Q: What does r2SCAN+D3(BJ) give for rhombohedral Mg2TeCl2 (space group R-3m, no. 166)?
A: The unit-cell parameter a is 3.913 angstrom and the cell length c is 27.15 angstrom.

Q: What does AM05 give for trigonal InAl5Sb6 (space group P3m1, no. 156)?
A: The calculated largest energy gap near the Fermi level is 0.855 eV and the calculated energy gap between occupied and unoccupied states is 0.855 eV.

Q: What does HSE06+D3(BJ) give for a neutral Zr antisite on the Hf site (site 1 of 2) in trigonal Hf2Zr2TiSe10 (space group P3m1, no. 156) (45-atom simulation cell)?
A: The calculated largest energy gap near the Fermi level is 0.726 eV and the calculated energy gap between occupied and unoccupied states is 0.726 eV.

Task: estimate the GW (G₀W₀@r2SCAN) result for monoclinic TlAu3O6 (space group C2/m, no. 12).
Answer: calculated minimum vertical band gap 2.404 eV

Task: estimate the r2SCAN+rVV10 result for tetragonal ZrCoSi(100) surface (space group P4/nmm, no. 129) (film thickness 13.0 Å).
Answer: surface energy per unit area 2.68 J/m²

Q: What does HSE06 hybrid DFT give for MgBe2S3 (space group Cc)?
A: The volume is 16.7 Å^3/atom.

Q: What does PET-OMat-S (machine-learned potential) give for cubic PdCuZnAl(110) surface (space group F-43m, no. 216) (film thickness 10.6 Å)?
A: The surface energy per unit area is 1.10 J/m².

Q: What does DFT (PBEsol) give for orthorhombic Rh2Ni3(001) surface (space group Immm, no. 71) (film thickness 12.8 Å)?
A: The work function φ is 4.92 eV.

Task: estimate the r2SCAN meta-GGA result for the (110) surface of Hf3Mn2Ag (space group P4/mmm) (6.6 Å film).
Answer: magnetic moment per atom 0.56 μB/atom

Task: estimate the evGW@r2SCAN result for triclinic SbPS (space group P1, no. 1).
Answer: calculated energy gap 1.94 eV

Task: estimate the MACE-MPA-0 (machine-learned potential) result for rhombohedral Zr5Se7O (space group R3m, no. 160).
Answer: bulk modulus B 56 GPa

Task: estimate the OFR2 result for substitutional Cu in hcp gold (space group P63/mmc, no. 194) (1 out of 36) (remark: doubtful: it includes the strain energy of another functional's geometry).
Answer: substitutional energy 0.01 eV